Within vdW-DF3-opt2, Na replacing Hf in HfNb2C2 (C2/m, monoclinic) (1/7 substitution) (remark: doubtful: it includes the strain energy of another functional's geometry) is found to have a substitution energy of 4.53 eV.